DFT results

ordered Hf0.75Ti0.25S1.25Se0.75 [Cm, #8], 2D form, 1 layer
functional: mBEEF
remark: doubtful: it includes the strain energy of another functional's geometry
ΔEf: -1.50 eV atom⁻¹